FeCo<sub>3</sub>Ir (C2/m) by DFT-r2SCAN => states at the Fermi level 0.69 per eV per atom
Ba<sub>6</sub>PdP<sub>2</sub> (C2/m) by r2SCAN+rVV10 => log moment slope with log volume -1.43, hydrostatic bulk modulus 13.0 GPa
CsGeSb (P3m1) by r2SCAN+rVV10 => mean electron mass 0.34 electron masses
Y2HfTaN4 (P2/m) by DFT-r2SCAN => interband ε2 (0.5 eV) 46, interband ε2 (0.75 eV) 64, interband ε2 (1 eV) 25, interband ε2 (1.25 eV) 11, interband ε2 (1.5 eV) 6.8, interband ε2 (2 eV) 3.1